LAK + Boltzmann transport run on C54 TiSi2(001) with 8.3 H atoms per nm², deposited at random and annealed, mean of 2 samples, 157 Å² surface cell, with a the shortest axis and c the longest (remark: the same calculation in r2SCAN missed its lab check on pure metals; the bare face reconstructs in this cell) finished: 1 - p (0 for a specular surface) = 0.764, thickness-normalized surface resistivity contribution, Δρ·t per surface, thick film, current-direction average = 12.50 μΩ cm nm, (ρ − ρ_bulk)·d per surface of a thick film, current parallel to [100] = 13.86 μΩ cm nm, (ρ − ρ_bulk)·d per surface of a thick film, current parallel to [010] = 11.12 μΩ cm nm
ωB97M-V/SMD//B3LYP-D4 run on aqueous cleavage of the Si-O bond of Si(CH2Cl)(OH)2-OSiH3 (a cluster model of a low-k film or a silane's monolayer) by water, associative pathway in pure water, 3 extra explicit H2O (remark: this method missed its lab check; the change with temperature is unreliable) finished: Gibbs free energy barrier at 80 °C (largest rise from the reactants or any preceding minimum) = 103.2 kJ mol⁻¹, log10(k_Eyring/s⁻¹) per bond at 80 °C in pure water = -2.4, Gibbs free energy barrier at 160 °C (largest rise from the reactants or any preceding minimum) = 119.3 kJ mol⁻¹, log10(k_Eyring/s⁻¹) per bond at 160 °C in pure water = -1.4
HSE06-D3(BJ)//r2SCAN+rVV10 with a ωB97M-V cluster correction run on (111) surface of silicon with every outermost atom terminated by a single fluorine atom, etch step (*Si)2SiF2 + H2O(g) → (*Si)SiF2(OH) + *SiH (H2O breaking the Si-Si back bond; once the site has reacted with 1 F2), 1.15 nm² surface cell (remark: not checked against measurements; an adsorbed atom starts beneath the surface; other bonds change too) finished: product energy minus the sum of the isolated reactant energies = -0.93 eV
ωB97M-V//ωB97X-D3(BJ) run on gaseous GaMe(tBu)⁺, cation of: (tert-butyl)(methyl)gallium finished: ground-state multiplicity = 1
r2SCAN+rVV10 run on Cu(111) + 1.1 H nm⁻² (terrace), etch step *Cu + *H → CuH(g) (the Cu is an adatom, and takes H from the terrace), 0.88 nm² surface cell (remark: not checked against measurements; the product is barely a minimum) finished: reaction energy with the products still adsorbed = 0.21 eV, energy to desorb the gaseous product = 2.64 eV
r2SCAN meta-GGA run on tetragonal (P42/nmc) ZrO2 with Ba on 6.25% of the cation sites and compensating vacancies on 3.12% of the O sites, clamped to the polar phase's (111) plane at 0% biaxial strain, in its own lowest orientation, one quasi-random Zr30Ba2O62 cell (remark: not checked against measurements; the tetragonal cell is distorted, and is tetragonal only on average) finished: direction-averaged optical permittivity = 4.99
CCSD(T)//ωB97X-D3(BJ) run on reaction InF₃(CO)(g) + e⁻ → InF₂(CO)(g) + F⁻(g) (remark: not checked against measurements) finished: reaction threshold energy from thermochemistry at 0 K = 1.35 eV
optB88-vdW//rev-vdW-DF2 run on atomic Cl adsorbed on Ir(111) precovered with 5.8 I per nm², 1.03 nm² cell (remark: the same calculation in rev-vdW-DF2 missed its lab check on clean surfaces) finished: adsorption energy E_ads (negative = bound) = -3.06 eV, adsorption energy difference from the bare surface (positive if weaker) = 0.05 eV
r2SCAN+rVV10 run on (Gd, Nb) co-doped monoclinic ZrO₂ (P21/c) with 3.12% Gd and 3.12% Nb on the cation sites, unstressed, disorder represented by a single Zr₃₀GdNbO₆₄ quasirandom cell finished: average Bader charge of Gd = 2.19 e, average Bader charge of Zr = 2.68 e, average Bader charge of Nb = 2.87 e, average Bader charge of O = -1.34 e
ωB97M-V//ωB97X-D3(BJ) run on gaseous TaH5, name: tantalum pentahydride finished: H 1s contribution to the hole orbital after ionisation without geometry relaxation = 66 %, Ta 5d contribution to the hole orbital after ionisation without geometry relaxation = 30 %, r.m.s. radius of the orbital that loses an electron on vertical ionisation = 1.6 Å
PBE0-D3(BJ)//ωB97X-D3(BJ) run on the gas-phase dissociative electron attachment e⁻ + SiF3(OSiH3) → SiF2(OSiH3)⁻ + F (remark: not checked against measurements) finished: reaction threshold energy from thermochemistry at 0 K = 4.65 eV
r2SCAN+rVV10 run on NO(ads) on Si₀.₅Ge₀.₅(100)-(2×1)-H, with two H per dimer, one on each atom, coverage 0.82 per nm², reacted: its N on 1 Ge and 1 Si, inserted into a surface bond, and in the surface 1 Ge-Si bond opened (remark: not checked against measurements; one random arrangement of the alloy; other products may be lower) finished: E_ads for reactive adsorption from the gas phase (negative if exothermic) = -1.10 eV
r2SCAN meta-GGA run on bixbyite yttrium oxide, fluorine at the oxygen position, in the q = +1 charge state finished: average partial charge from Bader analysis of 3 oxygen atoms 3.5 Å away from the defect center = -1.47 e, average partial charge from Bader analysis of 2 oxygen atoms 3.7 Å away from the defect center = -1.46 e, Bader charge on a single O atom at 4.5 Å from the defect centre = -1.46 e, average partial charge from Bader analysis of 2 oxygen atoms 4.6 Å away from the defect center = -1.46 e
RPBE run on W adatom on the bcc W(211) surface, unreconstructed surface, larger 165-site supercell (remark: the same calculation in r2SCAN missed its lab check) finished: migration barrier parallel to [-111] = 0.83 eV, migration barrier perpendicular to [-111] = 1.75 eV
rev-vdW-DF2 run on Ir(CH2CHCH2)(CH2CHCH) adsorbed on Al/Ir-terminated IrAl(110) finished: smallest bond length between Ir of the adsorbate and Al of the surface = 2.42 Å, shortest Ir(adsorbate)–Ir(surface) bond length = 2.75 Å, smallest bond length between C of the adsorbate and Ir of the surface = 2.11 Å, longest intra-adsorbate Ir-C bond length = 2.26 Å, longest C–C bond in the adsorbed species = 1.48 Å
RPBE ΔSCF on r2SCAN+rVV10 geometries run on bare NiAl(110), surface Al atom (bonded to 6 Ni and 4 Al, and to Mg of the adsorbate; 0.1 Å below the adsorbate-free surface's top heavy atom) beside intact adsorbed MgCp2, coverage 1.08 per nm² (remark: its lab check passed, but had no case like this; partly dissociated, with a bond stretched by over 18%; its calibration, in a metal, may not carry over) finished: Al 2p3/2 core-level binding energy relative to EF (calibrated against one experimental peak) = 72.36 eV